Simulation summary

P(CH3)3 adsorbed on Cu(111) | rev-vdW-DF2 | minimum adsorbate–surface P–Cu distance: 2.26 angstrom | intramolecular C–P bond length of the adsorbed species: 1.83 angstrom